| crystal | space group | case | method | remark | result | measured |
|---|---|---|---|---|---|---|
| ordered BaMg0.5Hg0.5PF | #115 | - | r2SCAN+rVV10 | - | net spin moment 0.0 μ_B/atom | - |
| SiPCl | #173 | - | r2SCAN | - | crystallographic density Dx 1.89 g cm⁻³; cohesive energy 3.79 eV atom⁻¹ | - |
| C12As4N12BrF31 | #1 | - | HSE06+D3 | - | computed VBM–CBM gap 4.9 eV | - |
| Na3Ta8N12 | #162 | - | r2SCAN | the magnetic order is undecided | net spin moment 0.0 μ_B/atom | - |
| Ta4Zn(001) surface | #11 | - | r2SCAN | - | r2SCAN molecular adsorption energy of H2O -0.39 eV | - |
| Ni4MnO6 | #12 | - | r2SCAN+U | - | formation energy from the elements -1.4 eV atom⁻¹ | - |
| tantalum(IV) carbide (TaC) | #194 | (10-12) facet | r2SCAN | - | specific surface energy 2.4 J m-2 | TaC (phase not stated): mean surface energy 1.29 J/m² (1373 K) |
| PrLuO3 perovskite | - | - | r2SCAN | - | crystallographic density Dx 8.34 g cm⁻³; ΔE vs. competing phases 1 meV/atom | - |
| TlBr2Cl | #52 | - | r2SCAN+rVV10 | - | net spin moment 0.0 μ_B/atom | - |
| hexagonal Laves phase MgIr2(10-12) surface | - | - | r2SCAN | - | work function 4.5 eV | - |
| PbZr2O6 | Pbca | - | r2SCAN | - | crystallographic density Dx 7.30 g cm⁻³; ΔE vs. competing phases 26 meV/atom; cohesive energy 6.26 eV atom⁻¹ | - |
| monoclinic scandium oxide fluoride(100) surface | #14 | - | r2SCAN | - | IP 7.7 eV | - |
| magnesium metaborate (MgB2O4) | #82 | (110) facet | r2SCAN | - | specific surface energy 1.0 J m-2 | - |
| AlTaO4 | Pbcn | (110) surface | r2SCAN | - | specific surface energy 1.4 J m-2 | - |
| Ca6PtGa2 | #189 | compare: mixture | RPBE | - | bandgap computed using the RPBE functional 0.00 eV | - |
| Ru3Zn | C2/m | (001) surface, sites: 2 | the study of adsorption in the RPA (on RPBE's orbitals and structures) | - | RPA energy of atop CO relative to its most stable non-atop site -0.27 eV | - |
| Mg3Pd4Sb | #229 | - | r2SCAN | - | bulk modulus K 116 GPa | - |
| MnAs2O6(10-12) surface | #162 | - | r2SCAN+U | - | IP 6.3 eV | - |
| NaHg2AlO4 | P-421c | - | r2SCAN+rVV10 | - | crystallographic density Dx 7.58 g cm⁻³; cohesive energy 3.78 eV atom⁻¹ | - |
| KInSe2(101) surface | #15 | against: water | r2SCAN+rVV10 | a learned potential puts a cut that couldn't be used 0.11 J/m² lower | IE (semilocal DFT) 5.25 eV; electron affinity (semilocal DFT) 3.19 eV | - |
| lead hafnium oxide (PbHfO3) | #148 | - | r2SCAN | - | crystallographic density Dx 8.27 g cm⁻³; ΔE vs. competing phases 56 meV/atom; cohesive energy 6.26 eV atom⁻¹ | - |
| GaTi2VO8 | P2/c | - | r2SCAN+rVV10 | - | net spin moment 0.0 μ_B/atom | - |
| NaZrInB | #164 | - | r2SCAN+rVV10 | - | crystallographic density Dx 5.13 g cm⁻³; ΔE vs. competing phases 102 meV/atom; cohesive energy 4.48 eV atom⁻¹; D(EF) 0.44 per eV per atom | - |
| Ir10Cu2Au16Be12Cd2Al3 | #8 | - | r2SCAN | - | crystallographic density Dx 15.12 g cm⁻³; ΔE vs. competing phases 21 meV/atom | - |